Calculated properties

According to r2SCAN, an In atom (bonded to 6 O; 3.95 Å from the defect) at an O vacancy (charge 0; the missing O was bonded to 1 In and 2 Ga; nearest metals Ga at 1.3 Å, In at 1.9 Å, Ga at 2.0 Å, Zn at 3.3 Å and Ga at 3.4 Å) in amorphous oxide with a metal composition of In:Ga:Zn = 1:4:1 (remark: not checked against measurements; a learned potential made the glass; with the core hole its sign may differ) has an initial-state In 1s binding-energy shift (relative to its element's mean in the defect-free film) of -0.12 eV and an initial-state In 1s binding-energy shift (relative to the same atom without the defect) of -0.01 eV.